Calculated properties

* V4Ga2N (space group I41/amd): r2SCAN meta-GGA L* 79, a* value -1, b* 6, C* value in CIELAB color space 6
* In₂Sc₆ON (space group Fm3̄m): r2SCAN meta-GGA L* 75, a* value -3, b* -4, C* value in CIELAB color space 5
* FeCo3 (space group Imma): r2SCAN meta-GGA L* 77, a* value -1, b* -1, C* value in CIELAB color space 1
* GaNi₄Sc₂Si₃ (space group P4̄m2): r2SCAN meta-GGA L* 72, a* value 1, b* 2, C* value in CIELAB color space 2
* Pd₂CaSiAs (space group I4mm): r2SCAN meta-GGA L* 73, a* value 7, b* 6, C* value in CIELAB color space 9
* Zn₄Cu₄La₃ (space group Immm): r2SCAN meta-GGA L* 83, a* value 1, b* 6, C* value in CIELAB color space 6
* AlNbY (space group P4/nmm): r2SCAN meta-GGA L* 76, a* value 1, b* 1, C* value in CIELAB color space 2
* Pt₂LaBaSb₂ (space group P3̄m1): r2SCAN+rVV10 L* 66, a* value 5, b* 9, C* value in CIELAB color space 10